[PBEsol ΔSCF on r2SCAN+rVV10 geometries] hydroxyl-covered (0001) face of alpha-Al₂O₃ bearing 15.3 bridged OH groups per square nanometre, Cl atom (bonded to Si; one of 4 alike) of intact adsorbed Si2Cl6, coverage 0.73 × 10¹⁴ cm⁻² (remark: its lab check passed, but had no case like this; partly dissociated, with a bond stretched by over 18%; a bond of the surface opens): Cl 2p3/2 core-electron binding energy (CEBE) from the adsorbate-free substrate's vacuum level on a scale anchored to one measured line = 203.65 eV
[PBEsol ΔSCF on r2SCAN+rVV10 geometries] non-crystalline InGaZnO₄ carrying 6.9 OH per nm² of surface, Cl atom (in Cl3Ti; bonded to Ti; one of 2 alike) of the adsorbed product of the step O-H* + TiCl4 → O-TiCl3* + HCl, coverage 0.86 × 10¹⁴ cm⁻² (remark: its lab check passed, but had no case like this; one small patch, and a learned potential made the glass; the surface is metastable, as it has a lower form; the product may have lower forms): Cl 2p3/2 core-electron binding energy (CEBE) from the adsorbate-free substrate's vacuum level on a scale anchored to one measured line = 203.41 eV
[r2SCAN ΔSCF on r2SCAN+rVV10 geometries] gaseous chlorodimethylaluminium dimer ([AlMe2Cl]2), Cl atom (bonded to 2 Al; one of 2 alike), isolated molecule (remark: its lab check passed, but lacked some of these elements): binding energy Eb of the chlorine 2p3/2 level with respect to the vacuum level on a scale anchored to one measured peak = 206.10 eV, Cl 2p3/2 binding energy minus that of Cl bonded to H in gaseous HCl = -1.29 eV, ΔBE_initial(Cl 2p3/2) vs. Cl bonded to H in HCl(g) = 0.08 eV, Cl 2p3/2 BE shift due to final-state effects, referenced to Cl bound to H in HCl vapor = -1.37 eV
[r2SCAN ΔSCF on r2SCAN+rVV10 geometries] bare W(110), Cl atom (in Cl2Mo; bonded to Mo, and to W of the surface; one of 2 alike) of reacted MoOCl4 (split into Cl2Mo (on W), O (on W) and 2 × Cl (on W)), coverage 0.88 per nm² (remark: its lab check passed, but had no case like this; other products may be lower): Fermi-referenced Cl 2p3/2 XPS binding energy calibrated to a single measured peak = 198.96 eV